Calculated properties

transition-state theory with Eckart tunneling on r2SCAN-D4//ωB97X-D3(BJ) run on gas-phase reaction NH3 + Si(OCH3)(OSiH3)3 → Si(OH)(OSiH3)3 + CH3NH2, second reactant: a molecular model of a methoxy group; surface modeled: silica (remark: not checked against measurements) finished: common logarithm of the high-pressure limiting rate coefficient in cm³ molecule⁻¹ s⁻¹ at 100 °C = -51.5, common logarithm of the high-pressure limiting rate coefficient in cm³ molecule⁻¹ s⁻¹ at 200 °C = -43.5, common logarithm of the high-pressure limiting rate coefficient in cm³ molecule⁻¹ s⁻¹ at 300 °C = -38.3, common logarithm of the high-pressure limiting rate coefficient in cm³ molecule⁻¹ s⁻¹ at 400 °C = -34.6
DD-PBE0 run on an O vacancy in amorphous In-Ga oxide (In:Ga = 1:5), 180-atom sample no. 1 (remark: a learned potential made the glass; not checked against measurements) finished: defect level +2/0 below E_C (positive = below the CBM), with each charge state at its minimum-energy site = 0.44 eV
DFT-r2SCAN run on La/Nb co-substituted ZrO2 (monoclinic, P21/c) with cation fractions of 6.25% and 6.25%, respectively, fully relaxed, single Zr28La2Nb2O64 SQS (remark: not checked against measurements) finished: shortest pseudocubic lattice parameter = 5.185 angstrom, intermediate edge length of the pseudocubic cell = 5.245 angstrom, longest cell edge in the pseudocubic setting = 5.369 angstrom
r2SCAN on r2SCAN+rVV10 geometries run on a-SiN:H ([H] = 20 at.%, cell composition Si44N62H26), one HF molecule (remark: not checked against measurements; the glass is a bond-switching model; for the intact gas, which may also react with the glass; may be too low, as a cell with no path isn't counted; in some cells one of the path's saddles is unconfirmed, so the barrier may be too low) finished: median permeation barrier over 3 cells (highest point on the lowest-barrier path through the glass, relative to the free gas) = 0.35 eV, 3-cell median of the bottleneck energy on the easiest diffusion path through the glass, relative to the most stable site = 0.97 eV
r2SCAN+rVV10 run on bare Ru(0001), tricarbonyl(trimethylenemethane)ruthenium adsorbed on a full inhibitor layer of CF3COOH (bound by CF3COOH → C2O2F3* + ½ H2; 6.3 per nm²), 1.57 nm² cell (remark: not checked against measurements) finished: molecular adsorption energy, E(surface + molecule) − E(surface) − E(molecule) = -0.36 eV
PBEsol on rescaled r2SCAN geometries (VASP) run on SiC (P63mc, #186), substitutional Pb on the Si site at the (5,3) triple Shockley stacking fault on the (0001) plane, 4H polytype, Zhdanov notation read towards the Si face, charge state 0 (remark: not checked against measurements) finished: E_seg (site nearest the SF plane vs. bulk h site, negative = bound) = 0.044 eV, E_seg (lowest-energy site near the SF vs. bulk h site, negative = bound) = -0.008 eV
TASK run on AlB2-type ScB2 (P6/mmm, #191) (remark: not checked against measurements) finished: ballistic-limit conductance per cross-sectional area, current crossing the (0001) plane = 0.612 ×10¹⁵ S/m², ballistic-limit conductance per cross-sectional area, current crossing the (10-10) plane = 0.715 ×10¹⁵ S/m², ballistic-limit conductance per cross-sectional area, current crossing the (11-20) plane = 0.710 ×10¹⁵ S/m², ballistic-limit conductance per cross-sectional area, current crossing the (10-11) plane = 0.681 ×10¹⁵ S/m², orientation-averaged ballistic conductance per unit area = 0.683 ×10¹⁵ S/m²
ωB97M-V//r2SCAN+rVV10 run on HI adsorbed on the hydroxylated monoclinic ZrO2 (-111) surface (4.5 bridging OH/nm²), molecular adsorption, coverage 0.75 nm⁻² (remark: not checked against measurements; at best metastable, as a reacted form is lower in r2SCAN+rVV10) finished: binding energy to the surface (negative if bound) = -0.52 eV
ωB97X-D3(BJ) run on transition state of the gas-phase reaction Zr(N(CH3)2)4 + cyclo[CH2SiH2CH2SiH2] → Zr(CH2SiH2CH2SiH2N(CH3)2)(N(CH3)2)3, singlet path; second reactant: a molecular model of a carbosilane ring of two Si; surface modeled: a low-k organosilicate (remark: another of the model's groups binds in the highest saddle, which may lie too low) finished: length of the Zr-N bond being cleaved = 2.33 angstrom, Mayer bond order of the scissile zirconium–nitrogen bond = 0.34, length of the Si-C bond being cleaved = 2.14 angstrom, Mayer bond order of the scissile silicon–carbon bond = 0.66, d(Zr–C) of the forming bond = 2.58 angstrom, forming-bond Zr-C Mayer BO = 0.33
RPBE//r2SCAN+rVV10 run on unpassivated, adsorbate-free Si(001) surface, 2×1, reaction AsH3(g) → AsH2* + H* (dissociative adsorption) at neighbouring atoms of two dimers in one row (bare Ge and bare Ge), surface supercell of 2.36 nm² (remark: not checked against measurements; a state with two lone dangling bonds may have a lower, spin-polarized form) finished: reaction energy relative to the separated reactants = -0.83 eV
DFT-PBEsol run on polar Pca2₁ phase of ZrO2 with 12.5 cat.% In and 12.5 cat.% Ta, fully relaxed, one Zr24In4Ta4O64 SQS, uniform shift-across (SA) switching path through Pbcm, O passing through the cation planes (remark: the same calculation in r2SCAN+rVV10 missed its lab check; real films switch at far lower fields) finished: theoretical intrinsic coercivity from the steepest slope of the polarization-reversal path, forward = 16.3 MV/cm, E_c,int from the path's maximum slope, backward direction = 14.3 MV/cm
DFT-r2SCAN run on a-InGaZnO (In:Ga:Zn = 5:1:6) with one O atom replaced by N, at the oxygen site with four zinc nearest neighbours at 1.91, 1.93, 1.94 and 1.98 Å prior to defect formation (remark: a learned potential made the glass; not checked against measurements, and a related check on crystals missed; a single hole may be bound too weakly; one site in one model) finished: (0/-) thermodynamic transition level below the conduction band edge = 0.36 eV, (0/-) thermodynamic transition level above the valence band edge = 0.75 eV
RPBE-D3//r2SCAN+rVV10 run on adsorption system of HI on hydroxylated HfO2(-111) (monoclinic phase), 2.3 terminal and 2.3 bridging OH nm^-2, coverage 0.76 per nm², reacted: split into I (on Hf) and H (on O), 1 I-H bond opened (remark: not checked against measurements; other products may be lower) finished: reactive adsorption energy relative to the gas-phase molecule (negative = exothermic) = -1.43 eV
HSE06 on r2SCAN geometries run on amorphous mixed oxide of indium, gallium and zinc in the atomic proportions 1:3:2, Zn atom (neighbours O at 1.95, 1.97, 2.05 and 2.43 Å; nearest metal Ga at 2.70 Å; 1.87 Å from the defect) at an O vacancy holding one H (charge 0; as H on metal; the missing O was bonded to 2 Ga and 1 Zn; nearest metals Ga at 1.7 Å, Zn at 1.9 Å, Ga at 1.9 Å, Ga at 2.9 Å and Zn at 3.5 Å) (remark: a learned potential made the glass; this form is never the stable one in HSE06) finished: site-projected s spin magnetisation (PAW sphere) = 0.039 electrons, p-electron spin moment of the atom within its PAW sphere = 0.050 electrons, d contribution to the atomic spin moment inside the PAW sphere = 0.016 electrons
ωB97M-V/SMD//B3LYP-D4 with no outer waters run on formation of [Ga(C4H5NO4)(H2O)3]⁺ from [Ga(H2O)6]³⁺ and C4H5NO4²⁻ in aqueous solution with release of 3 H2O, ligand, in any protonation state: iminodiacetate (remark: this method missed its lab check; the method's mean absolute error on like measurements is 8.1 log units) finished: common logarithm of the equilibrium binding constant at 25 °C = 34.1, standard Gibbs free energy change for the reaction at 25 °C = -194.5 kJ mol⁻¹
DFT-PBEsol run on Σ17 (530)/[001] symmetric tilt GB in a bcc Ta bicrystal (remark: the same calculation in r2SCAN missed its lab check) finished: γ_GB = 1.432 J m⁻²